First-principles data

Formula & Symmetry & Theory & Average volume per atom [Å^3/atom] \\
\hline
Ru$_{2}$Sn$_{3}$Pb & Fmm2 & optB86b-vdW & 20 \\